Computed values

[PBEsol] amorphous SiO2 with 4.1 OH per nm², band of the O-H stretch of OH bonded to Si (2 modes per cell), 1.5 nm² cell (remark: one small patch, and a learned potential made the glass): average interatomic distance in the bonds that stretch = 0.970 Å
[PBEsol] Cl-covered Si(001)-2×1, band of the antisymmetric Si-Cl stretch of Cl bonded to Si (2 modes per cell) at the reacting site after the step SiCl2(g) + Cl* → SiCl3* (at a surface Ge atom next to Si), 2.4 nm² cell (remark: the product may have lower forms): average interatomic distance in the bonds that stretch = 2.039 Å